Simulation summary

formula & system & functional & remark & result \\
\hline
unsupported 6-cation-layer ZrO$_2$ (110) slab cleaved from the tetragonal P42/nmc phase & indices for (a, b, c) = (3.6, 3.6, 5.2) Å, 2 HF(ads) per 26 Å² on each side & LDA on r2SCAN+rVV10 geometries & not checked against measurements & surface energy σ (mean of both faces, relative to the crystal and free HF at 0 K) -1.21 J m⁻²; excess energy over the bulk monoclinic (P21/c) polymorph and free HF molecules at 0 K -277.3 meV per cation; energy of the parent bulk crystal relative to the bulk monoclinic (P21/c) phase 54.7 meV per cation; energy of adsorption on the initially bare film, per HF (negative when energetically favoured) -2.773 eV \\
unsupported 6-cation-layer (100) slab cleaved from ferroelectric o-Hf$_{0.5}$Zr$_{0.5}$O$_2$ (Pca21) & [001] polar axis, layer-by-layer Hf/Zr ordering, adsorbate-free (1×2) cell & r2SCAN on r2SCAN+rVV10 geometries & not checked against measurements & surface energy σ (mean of both faces) 1.60 J m⁻²; energy measured from that of the bulk P21/c monoclinic structure 479.6 meV per cation; energy of the parent bulk crystal relative to the bulk monoclinic (P21/c) phase 54.6 meV per cation; vacuum-level shift on going from the negatively to the positively polarised face -0.19 eV \\
a free-standing (101) film of 6 cation layers cut from tetragonal (P42/nmc) HfO2 & indexed on a 3.6 × 3.6 × 5.2 Å cell, bare & LDA on r2SCAN+rVV10 geometries & not checked against measurements & surface energy σ (mean of both faces) 1.47 J m⁻²; energy measured from that of the bulk P21/c monoclinic structure 457.3 meV per cation; energy of the parent bulk crystal relative to the bulk monoclinic (P21/c) phase 114.6 meV per cation; size of the vacuum-level shift from one face to the other 0.00 eV \\